Calculated properties

| crystal | space group | case | functional | remark | result | observed |
|---|---|---|---|---|---|---|
| Y₂OS₂ | Cmc2₁ | - | HSE06+D3(BJ) | without LO-TO splitting | highest optical phonon frequency at Γ 465 cm⁻¹ | - |
| ordered Mo₀.₅W₀.₅S₃ | C2/m | - | HISS | - | calculated band gap 0.00 eV | - |
| Sc₂SbS | R-3m | - | SOGGA | - | electronic DOS in a window of about ±0.2 eV centered on the Fermi energy 0.474 states/eV per atom; average electron speed at the Fermi level 4.786 10⁵ m/s; orientationally averaged unscreened plasma frequency 3.917 eV; ab-plane unscreened plasma frequency 4.436 eV; Drude ħω_p (c-axis component) 2.584 eV; direction-averaged ρλ 16.18 10⁻¹⁶ Ω m² | - |
| ZnRhMg₄ | P4/mmm | - | r²SCAN+SOC | - | volume 17.8 Å³ per atom | - |
| FrRb2Br3 | P-3m1 | - | DD-RSH-CAM+SOC | - | calculated band gap 7.14 eV | - |
| NbRh2Zn | I4/mmm | - | SCAN+rVV10 | - | E_f -0.62 eV atom⁻¹ | - |
| ScZn2Al | P4/mmm | - | optB86b-vdW | - | electronic DOS in a window of about ±0.2 eV centered on the Fermi energy 0.623 states/eV per atom; average electron speed at the Fermi level 5.398 10⁵ m/s | - |
| Co₂SrGe₂ | I4/mmm | - | PBEsol+U | - | electronic DOS in a window of about ±0.2 eV centered on the Fermi energy 0.488 states/eV per atom | - |
| VWS2Se2 | Cm | - | r²SCAN+SOC | - | electronic DOS in a window of about ±0.2 eV centered on the Fermi energy 0.466 states/eV per atom | - |
| CsH2N | P21/m | - | r2SCAN | - | volume 17.8 Å³ per atom | - |
| SnHf₂ | P6₃/mmc | - | r2SCAN | doubtful | electronic DOS in a window of about ±0.2 eV centered on the Fermi energy 0.367 states/eV per atom | - |
| Al₃As₂Sb | I-4m2 | (001) biaxial strain, ε = -1.5% | HSE06 | - | calculated minimum direct energy gap 1.911 eV | - |
| H₄NF | P-43m | +3% shear deformation between [110] and [001] | PBEsol | - | calculated minimum direct energy gap 6.628 eV | - |
| Al₃GaIn₂P₆ | P31m | - | LDA | doubtful: it includes the strain energy of another functional's geometry | E_f -0.42 eV atom⁻¹ | - |
| TaZr₂SiC₄ | P3m1 | - | AM05 | doubtful: it includes the strain energy of another functional's geometry | E_f 0.01 eV atom⁻¹ | - |
| Ag2CuAl3 | Cmmm | on the lattice of Ru2CuAl3 | PBEsol | - | electronic DOS in a window of about ±0.2 eV centered on the Fermi energy 0.283 states/eV per atom | - |
| Au₂MoTa₃ | Amm2 | - | PET-OMat-S (machine-learned potential) | - | volume 17.4 Å³ per atom | - |
| LaRb₃Cl₆ | R-3 | - | HISS | - | calculated minimum direct energy gap 7.277 eV; polycrystalline shear modulus in the Voigt-Reuss-Hill approximation 5.30 GPa; VRH-averaged elastic modulus E 14.06 GPa; C11 23.13 GPa; C12 12.69 GPa; C13 9.44 GPa | - |
| Nb₅Ta₄ | P-3m1 | - | TM | - | electronic DOS in a window of about ±0.2 eV centered on the Fermi energy 1.418 states/eV per atom | - |
| WFe5 | P-62m | on the lattice of WNi5 | PBEsol | - | electronic DOS in a window of about ±0.2 eV centered on the Fermi energy 1.068 states/eV per atom; electron spin polarization in an energy window around EF -4.12 %; maximum site-projected spin moment 0.921 μB | - |
| NbScO₄ | I4₁/amd | - | r2SCAN | - | direction-averaged hole mass mh (harmonic mean) 1.388 m₀ | - |
| Si4GeSn3 | Amm2 | - | LDA | - | volume 24.4 Å³ per atom | - |
| Zn₄BeS₂Se₃ | R3m | - | HSE06 | - | calculated minimum direct energy gap 2.751 eV | - |
| TiGeSi | Cmmm | - | r²SCAN+SOC | - | E_f -0.24 eV atom⁻¹ | - |
| MnMo₂W | F-43m | - | r²SCAN+SOC | - | calculated band gap 0.00 eV | - |
| AgLi₃Cl₄ | R3m | - | PET-OMat-S (machine-learned potential) | - | volume 22.5 Å³ per atom | - |
| Al₈CuAgW₂ | P312 | - | EAM (force field) | doubtful: it relaxed to a cell whose proportions differ from the given one's by over 8% | volume 16.5 Å³ per atom | - |
| AlP | P4₂/mnm | - | RS-DDH | - | calculated band gap 2.52 eV | AlP (phase not stated): band gap = 2.45 eV (approximate) |
| KGeO₆I | P312 | +2.4% [1-100] uniaxial strain, lateral dimensions fixed | r2SCAN | - | strain energy per atom 5.229 meV atom⁻¹; uniaxial normal stress (compression negative) 4.688 GPa | - |
| Ca₄PSbBr₂ | P2/m | constrained to the Ca₄PAsBr₂ lattice | HSE06 | - | calculated band gap 1.38 eV | - |
| Na2CdGeS4 | I-4 | - | HSE06 | doubtful | direction-averaged hole mass mh (harmonic mean) 1.312 m₀ | - |
| AgCaPO₄ | I-4 | - | r2SCAN | without LO-TO splitting | highest optical phonon frequency at Γ 1009 cm⁻¹ | - |